Simulation summary

We ran PBEsol on neutral antisite Co on the La sublattice (Co_La) in tetragonal As4Co3La2Pt [P-4m2] (30-atom supercell) and found that its density of electronic states g(E) within roughly 0.4 eV on either side of the Fermi level is 0.666 states/eV per atom, its spin polarization P close to the Fermi level is -13.84 %, its net spin magnetization integrated over the cell is 5.107 μ_B and its highest spin magnetic moment among all atomic sites is 1.352 μ_B.
We ran r²SCAN on the tetragonal MoPt4W(110) surface [P4/mmm] (slab thickness = 3.9 Å) and found that its nearest-neighbor distance averaged over all atoms is 2.593 angstrom, its height difference between the highest and lowest nuclei in the film is 1.938 angstrom and its min. internuclear distance is 2.536 angstrom.
We ran PBEsol+D3(BJ)-ATM on a F dopant on a N site (F_N) in NbO-type molybdenum mononitride (1 out of 12) and found that its density of electronic states g(E) within roughly 0.4 eV on either side of the Fermi level is 0.392 states/eV per atom.
We ran MS-B86bl on triclinic PdS6Ti2 [P-1] and found that its theoretical band gap is 0.46 eV.
When the (010) surface of Hg3SSe2 [Cc] (19.3 Å film) is calculated with HSEsol, the electron affinity χ is 5.24 eV.
When a neutral vacant Mg site (Va_Mg) in cubic MgNZr3 [Pm-3m] (35-atom supercell) is calculated with r2SCAN+rVV10+SOC, the density of electronic states g(E) within roughly 0.4 eV on either side of the Fermi level is 0.571 states/eV per atom.
When a P dopant on a Se site (P_Se) in orthorhombic BaCuLaS2Se [Cmcm] (1 out of 6) is calculated with HSE06 (remark: doubtful: a hybrid seldom loses a moment, so this one has probably kept a false state from its start), the theoretical widest band gap in the vicinity of the Fermi level is 1.728 eV, the theoretical HOMO-LUMO energy gap ΔE_HL is 0.000 eV, the net spin magnetization integrated over the cell is 0.000 μ_B and the highest spin magnetic moment among all atomic sites is 0.000 μ_B.
When an atomically thin sheet of zirconium trisulfide is calculated with HSEsol, the electron affinity χ is 4.67 eV.
We ran r²SCAN on a neutral vacant Hf site (Va_Hf) (site 1 of 2) in tetragonal FeHf3Pt12 [P4/mmm] (32-atom supercell) and found that its mean radial shift ⟨Δr⟩ of the defect's first neighbours (negative if inward) is -0.035 angstrom and its max. displacement of host atoms is 0.173 angstrom.
We ran r2SCAN-L on a thin (001)-oriented layer of scandium arsenide (approximately 14 Å thick, with Lu on the outermost Sc sites) and found that its density of electronic states g(E) within roughly 0.2 eV on either side of the Fermi level is 0.111 states/eV per atom.
We ran vdW-DF-cx on monoclinic CsHK2O8Se2 [Cm] and found that its V/N is 16.8 A^3/atom.
When the (010) surface of CuAlSTe [Cc] (11.9 Å film) is calculated with HSE06, the IP is 5.88 eV.
When the (100) surface of NaMg2InSe4 [I-42m] (9.4 Å film) is calculated with HISS (remark: doubtful: it includes the strain energy of another functional's geometry), the surface formation energy is 0.63 J/m^2.
We ran RPA@r2SCAN on tetragonal AlGaNa2O4 [I-4] (remark: doubtful: it includes the strain energy of another functional's geometry) and found that its E_f is -2.50 eV/atom.
When the tetragonal HfMoZr(100) surface [I4mm] (slab thickness = 6.7 Å) is calculated with HSEsol (remark: doubtful: it includes the strain energy of another functional's geometry), the surface formation energy is 2.21 J/m^2.
We ran HSE06+D3 on an atomically thin sheet of rhombohedral GeRhTe3 [R-3] (layer count 1) and found that its nearest-neighbor distance averaged over all atoms is 2.567 angstrom, its separation of the outermost nuclei along the surface normal is 3.257 angstrom and its lattice constant a is 6.738 angstrom.